Calculated properties

Crystal, System, Functional, Remark, Result
Si(OH)3(NHBH2) + H2O reaction yielding BH2(NH2) + Si(OH)4 in water, "undissociated molecules at 1 mol/L in pure water, no explicit solvent", DLPNO-CCSD(T)/CBS//B3LYP-D4 plus ωB97M-V/SMD solvation, checked against only a few measurements, Gibbs energy of reaction at 25 °C -55.9 kJ/mol
the aqueous reaction H2O2 + Sn(OH)2(CH3)(OSn(OH)3) → Sn(OH)3(OOH) + Sn(OH)3(CH3), "undissociated molecules at 1 mol/L in pure water, no explicit solvent", PBE0-D3(BJ)/SMD//B3LYP-D4, checked against only a few measurements, Gibbs energy of reaction at 25 °C 15.0 kJ/mol
Si(CH3)3(NHSi(OH)3) + H2O → Si(CH3)3(NH2) + Si(OH)4 (in water), "undissociated molecules at 1 mol/L in pure water, no explicit solvent", r²SCAN-D4/SMD//B3LYP-D4, checked against only a few measurements, Gibbs energy of reaction at 25 °C -38.3 kJ/mol
CH3C(O)OOH + Si(OH)3(SnH3) reaction yielding CH3COOH + Si(OH)3(OSnH3) in water, "undissociated molecules at 1 mol/L in pure water, no explicit solvent", ωB97M-V/SMD//B3LYP-D4, checked against only a few measurements, Gibbs energy of reaction at 25 °C -472.6 kJ/mol; electronic energy of reaction -480.1 kJ/mol
aqueous reaction H2SO4 + Ga(OH)2(NHGa(OH)2(H2O))(H2O) → S(O)2(OH)(OGa(OH)2(H2O)) + Ga(OH)2(NH2)(H2O), "undissociated molecules at 1 mol/L in pure water, no explicit solvent", ωB97M-V/SMD//B3LYP-D4, checked against only a few measurements, Gibbs energy of reaction at 25 °C -67.3 kJ/mol; electronic energy of reaction -67.7 kJ/mol
HF + GeF3(SnH3) reaction yielding GeF4 + SnH4 in water, "undissociated molecules at 1 mol/L in pure water, no explicit solvent", ωB97M-V/C-PCM//B3LYP-D4, checked against only a few measurements, Gibbs energy of reaction at 25 °C 40.8 kJ/mol
the aqueous reaction Si(OH)2(OSiH3)(CH(CH3)2) + HF → SiF(OH)2(CH(CH3)2) + SiH3(OH), "undissociated molecules at 1 mol/L in pure water, no explicit solvent", LC-ωPBE-D3(BJ)/SMD//B3LYP-D4, checked against only a few measurements; the continuum hydrates HF too weakly, Gibbs energy of reaction at 25 °C -27.9 kJ/mol
aqueous-phase reaction between H3PO4 and SiF(OH)3 giving SiF(OH)2(OP(O)(OH)2) and H2O, "undissociated molecules at 1 mol/L in pure water, no explicit solvent", r²SCAN-D4/SMD//B3LYP-D4, checked against only a few measurements, Gibbs energy of reaction at 25 °C 14.4 kJ/mol
HF + SiH(GeH3)(SiH3)2 reaction yielding SiHF(GeH3)(SiH3) + SiH4 in water, "undissociated molecules at 1 mol/L in pure water, no explicit solvent", r²SCAN-D4/SMD//B3LYP-D4, checked against only a few measurements; the continuum hydrates HF too weakly, Gibbs energy of reaction at 25 °C -86.8 kJ/mol
H2O2 + Si(OH)3(OHfF3) reaction yielding HfF3(OOH) + Si(OH)4 in water, "undissociated molecules at 1 mol/L in pure water, no explicit solvent", PBE0-D3(BJ)/SMD//B3LYP-D4, checked against only a few measurements, Gibbs energy of reaction at 25 °C 8.8 kJ/mol
CH3C(O)OOH + SiH2F(GeH3) reaction yielding CH3COOH + SiH2F(OGeH3) in water, "undissociated molecules at 1 mol/L in pure water, no explicit solvent", r²SCAN-D4/SMD//B3LYP-D4, checked against only a few measurements, Gibbs energy of reaction at 25 °C -449.0 kJ/mol
aqueous reaction H3PO4 + H8O12Si4 (SMILES O[Si]1(O)O[Si](O)(O)O[Si](O)(O)O[Si](O)(O)O1) → Si(OH)2(OP(O)(OH)2)(OSi(OH)2(OSi(OH)2(OSi(OH)3))), "undissociated molecules at 1 mol/L in pure water, no explicit solvent", ωB97M-V/C-PCM//B3LYP-D4, checked against only a few measurements, Gibbs energy of reaction at 25 °C -2.1 kJ/mol
Si(CH3)(OSiH3)3 + HF reaction yielding SiF(CH3)(OSiH3)2 + SiH3(OH) in water, "undissociated molecules at 1 mol/L in pure water, no explicit solvent", r²SCAN-D4/SMD//B3LYP-D4, checked against only a few measurements; the continuum hydrates HF too weakly, Gibbs energy of reaction at 25 °C -33.5 kJ/mol
HF + SiH(SiH3)2(SiH2OH) reaction yielding SiH2F(OH) + SiH2(SiH3)2 in water, "undissociated molecules at 1 mol/L in pure water, no explicit solvent", ωB97M-V/C-PCM//B3LYP-D4, checked against only a few measurements, Gibbs energy of reaction at 25 °C -145.3 kJ/mol
CH3COOH(aq) + Si(NH2)3(NHSiH3)(aq) → Si(NH2)3(OC(O)(CH3))(aq) + SiH3(NH2)(aq), "undissociated molecules at 1 mol/L in pure water, no explicit solvent", r²SCAN-D4/SMD//B3LYP-D4, checked against only a few measurements, Gibbs energy of reaction at 25 °C -27.8 kJ/mol
HCl + SiF2(OSiH3)2 reaction yielding SiF2Cl(OSiH3) + SiH3(OH) in water, "undissociated molecules at 1 mol/L in pure water, no explicit solvent", ωB97M-V/C-PCM//B3LYP-D4, checked against only a few measurements, Gibbs energy of reaction at 25 °C 36.3 kJ/mol